Computed values

Task: estimate the PET-OMat-S (machine-learned potential) result for rhombohedral LaIrH6 (No. 166) (in the unit cell of LaCrH6).
Answer: c44 27.45 GPa, ν (Hill average) 0.242, speed of sound (longitudinal, polycrystalline) 3.803 km/s, transverse acoustic velocity vT in polycrystalline form 2.219 km/s and Debye temperature from elastic constants 345.6 K

Task: estimate the SevenNet-l3i5 (machine-learned potential) result for tetragonal WRu4 (No. 87).
Answer: c44 134.4 GPa, ν (Hill average) 0.367, speed of sound (longitudinal, polycrystalline) 5.481 km/s, transverse acoustic velocity vT in polycrystalline form 2.512 km/s and Debye temperature from elastic constants 346.3 K

Task: estimate the MACE-MPA-0 (machine-learned potential) result for tetragonal Au2Cu2O3 (No. 141).
Answer: c44 15.38 GPa, ν (Hill average) 0.413, speed of sound (longitudinal, polycrystalline) 3.441 km/s, transverse acoustic velocity vT in polycrystalline form 1.322 km/s and Debye temperature from elastic constants 187.0 K

Q: What does PET-OMat-S (machine-learned potential) give for tetragonal KMn4As3 (No. 123) (remark: doubtful: it relaxed to a cell whose proportions differ from the given one's by over 8%)?
A: The c44 is 22.17 GPa, the ν (Hill average) is 0.246, the speed of sound (longitudinal, polycrystalline) is 3.769 km/s, the transverse acoustic velocity vT in polycrystalline form is 2.187 km/s and the Debye temperature from elastic constants is 271.0 K.

Task: estimate the PET-OMat-S (machine-learned potential) result for tetragonal Ta2Ge (No. 139) (in the unit cell of Ta2Sn).
Answer: c44 55.65 GPa, ν (Hill average) 0.278, speed of sound (longitudinal, polycrystalline) 3.889 km/s, transverse acoustic velocity vT in polycrystalline form 2.158 km/s and Debye temperature from elastic constants 267.0 K

Task: estimate the GGA-PBEsol result for tetragonal MnFeNi4Ga2 (No. 123).
Answer: c44 112.7 GPa, ν (Hill average) 0.336, speed of sound (longitudinal, polycrystalline) 5.655 km/s, transverse acoustic velocity vT in polycrystalline form 2.812 km/s and Debye temperature from elastic constants 416.8 K

Task: estimate the MACE-MPA-0 (machine-learned potential) result for tetragonal AgCuPS4 (No. 82).
Answer: c44 13.96 GPa, ν (Hill average) 0.353, speed of sound (longitudinal, polycrystalline) 3.441 km/s, transverse acoustic velocity vT in polycrystalline form 1.640 km/s and Debye temperature from elastic constants 195.7 K

Task: estimate the MACE-MPA-0 (machine-learned potential) result for tetragonal PtCu2Al (No. 123).
Answer: c44 84.69 GPa, ν (Hill average) 0.342, speed of sound (longitudinal, polycrystalline) 4.767 km/s, transverse acoustic velocity vT in polycrystalline form 2.337 km/s and Debye temperature from elastic constants 329.8 K

Q: What does r²SCAN give for tetragonal CaZrN2 (No. 122) (remark: doubtful: the cell is unstable against strain in DFT)?
A: The c44 is 61.75 GPa, the ν (Hill average) is 0.348, the speed of sound (longitudinal, polycrystalline) is 5.132 km/s, the transverse acoustic velocity vT in polycrystalline form is 2.476 km/s and the Debye temperature from elastic constants is 324.4 K.

Task: estimate the PET-OMat-S (machine-learned potential) result for tetragonal ZrVCu2Si4 (No. 99).
Answer: c44 102.2 GPa, ν (Hill average) 0.254, speed of sound (longitudinal, polycrystalline) 6.618 km/s, transverse acoustic velocity vT in polycrystalline form 3.799 km/s and Debye temperature from elastic constants 518.7 K

Q: What does MACE-MPA-0 (machine-learned potential) give for rhombohedral TiAg2Al4 (No. 166)?
A: The c44 is 31.14 GPa, the ν (Hill average) is 0.313, the speed of sound (longitudinal, polycrystalline) is 5.144 km/s, the transverse acoustic velocity vT in polycrystalline form is 2.683 km/s and the Debye temperature from elastic constants is 345.3 K.

Task: estimate the PET-OMat-S (machine-learned potential) result for tetragonal Gd2Au2In (No. 127).
Answer: c44 32.16 GPa, ν (Hill average) 0.356, speed of sound (longitudinal, polycrystalline) 2.980 km/s, transverse acoustic velocity vT in polycrystalline form 1.409 km/s and Debye temperature from elastic constants 162.1 K

Task: estimate the PET-OMat-S (machine-learned potential) result for hexagonal TiFeSi (No. 194).
Answer: c44 15.04 GPa, ν (Hill average) 0.422, speed of sound (longitudinal, polycrystalline) 5.846 km/s, transverse acoustic velocity vT in polycrystalline form 2.143 km/s and Debye temperature from elastic constants 308.4 K

Task: estimate the MACE-MPA-0 (machine-learned potential) result for rhombohedral Y2SiSe (No. 166).
Answer: c44 56.46 GPa, ν (Hill average) 0.235, speed of sound (longitudinal, polycrystalline) 4.959 km/s, transverse acoustic velocity vT in polycrystalline form 2.920 km/s and Debye temperature from elastic constants 329.7 K

Q: What does PET-OMat-S (machine-learned potential) give for VRhAuZn (I-4m2)?
A: The c44 is 61.98 GPa, the ν (Hill average) is 0.336, the speed of sound (longitudinal, polycrystalline) is 4.452 km/s, the transverse acoustic velocity vT in polycrystalline form is 2.211 km/s and the Debye temperature from elastic constants is 301.1 K.

Task: estimate the PET-MAD-S 1.6 (machine-learned potential) result for KMgIrCl6 (P312).
Answer: c44 9.62 GPa, ν (Hill average) 0.280, speed of sound (longitudinal, polycrystalline) 3.330 km/s, transverse acoustic velocity vT in polycrystalline form 1.842 km/s and Debye temperature from elastic constants 204.4 K

Task: estimate the MACE-MPA-0 (machine-learned potential) result for trigonal Y3NiCd2 (No. 164).
Answer: c44 27.52 GPa, ν (Hill average) 0.308, speed of sound (longitudinal, polycrystalline) 3.946 km/s, transverse acoustic velocity vT in polycrystalline form 2.078 km/s and Debye temperature from elastic constants 239.7 K

Q: What does SevenNet-0 (machine-learned potential) give for Rh4CoAl5 (P4/mmm)?
A: The c44 is 61.19 GPa, the ν (Hill average) is 0.384, the speed of sound (longitudinal, polycrystalline) is 5.734 km/s, the transverse acoustic velocity vT in polycrystalline form is 2.485 km/s and the Debye temperature from elastic constants is 353.7 K.

Q: What does PET-MAD-S 1.6 (machine-learned potential) give for tetragonal sodium hexafluorotantalate (No. 132)?
A: The c44 is 0.60 GPa and the ν (Hill average) is 0.432.

Task: estimate the SevenNet-0 (machine-learned potential) result for trigonal Ni3CuAl6 (No. 156).
Answer: c44 33.68 GPa, ν (Hill average) 0.366, speed of sound (longitudinal, polycrystalline) 6.199 km/s, transverse acoustic velocity vT in polycrystalline form 2.853 km/s and Debye temperature from elastic constants 396.3 K

Q: What does SevenNet-l3i5 (machine-learned potential) give for Co7Ni2Cu (P3m1)?
A: The c44 is 58.90 GPa, the ν (Hill average) is 0.327, the speed of sound (longitudinal, polycrystalline) is 5.377 km/s, the transverse acoustic velocity vT in polycrystalline form is 2.727 km/s and the Debye temperature from elastic constants is 410.3 K.

Task: estimate the GGA-PBEsol result for trigonal Al2B2P3As (No. 156).
Answer: c44 39.05 GPa, ν (Hill average) 0.275, empirically predicted hardness HV 8.133 GPa, speed of sound (longitudinal, polycrystalline) 7.462 km/s, transverse acoustic velocity vT in polycrystalline form 4.157 km/s and Debye temperature from elastic constants 544.5 K

Task: estimate the PET-OMat-S (machine-learned potential) result for tetragonal UCo2Si2 (No. 129).
Answer: c44 68.97 GPa, ν (Hill average) 0.333, speed of sound (longitudinal, polycrystalline) 5.125 km/s, transverse acoustic velocity vT in polycrystalline form 2.563 km/s and Debye temperature from elastic constants 353.9 K

Task: estimate the PET-MAD-S 1.6 (machine-learned potential) result for tetragonal WMo4Al3 (No. 140).
Answer: c44 94.05 GPa, ν (Hill average) 0.262, speed of sound (longitudinal, polycrystalline) 6.251 km/s, transverse acoustic velocity vT in polycrystalline form 3.549 km/s and Debye temperature from elastic constants 473.1 K

Q: What does PET-MAD-S 1.6+D3(BJ) (machine-learned potential) give for trigonal Hf3Pt2S7Se3 (No. 156)?
A: The c44 is 14.14 GPa and the ν (Hill average) is 0.221.

Task: estimate the MACE-MPA-0 (machine-learned potential) result for trigonal Mo2CrTaN4 (No. 164) (in the unit cell of Mo2CrRuN4).
Answer: c44 198.3 GPa, ν (Hill average) 0.323, speed of sound (longitudinal, polycrystalline) 8.571 km/s, transverse acoustic velocity vT in polycrystalline form 4.380 km/s and Debye temperature from elastic constants 688.8 K

Task: estimate the SevenNet-l3i5 (machine-learned potential) result for Al4V3C6 (R-3m).
Answer: c44 115.1 GPa, ν (Hill average) 0.281, speed of sound (longitudinal, polycrystalline) 8.895 km/s, transverse acoustic velocity vT in polycrystalline form 4.908 km/s and Debye temperature from elastic constants 751.8 K

Task: estimate the PET-OMAD-S (machine-learned potential) result for La2TiN2S2 (I4/mmm).
Answer: c44 28.18 GPa, ν (Hill average) 0.292, speed of sound (longitudinal, polycrystalline) 5.066 km/s, transverse acoustic velocity vT in polycrystalline form 2.745 km/s and Debye temperature from elastic constants 353.4 K

Task: estimate the GGA-PBEsol result for hexagonal Rb2NaBi (No. 194).
Answer: c44 6.82 GPa, ν (Hill average) 0.242, speed of sound (longitudinal, polycrystalline) 2.370 km/s, transverse acoustic velocity vT in polycrystalline form 1.382 km/s and Debye temperature from elastic constants 130.8 K

Task: estimate the MACE-MPA-0 (machine-learned potential) result for MnRh2Al4 (P4/mmm) (on the lattice of MnRh2Cd4).
Answer: c44 40.57 GPa, ν (Hill average) 0.106, speed of sound (longitudinal, polycrystalline) 3.897 km/s, transverse acoustic velocity vT in polycrystalline form 2.587 km/s and Debye temperature from elastic constants 314.9 K

Q: What does GGA-PBEsol give for rhombohedral HgInAsS (No. 160)?
A: The c44 is 19.26 GPa, the ν (Hill average) is 0.328, the speed of sound (longitudinal, polycrystalline) is 3.608 km/s, the transverse acoustic velocity vT in polycrystalline form is 1.824 km/s and the Debye temperature from elastic constants is 203.0 K.

Task: estimate the r²SCAN result for GdSbO4 (I41/a) (remark: doubtful: the cell is unstable against strain in DFT).
Answer: c44 38.42 GPa, ν (Hill average) 0.374, speed of sound (longitudinal, polycrystalline) 5.106 km/s, transverse acoustic velocity vT in polycrystalline form 2.289 km/s and Debye temperature from elastic constants 326.9 K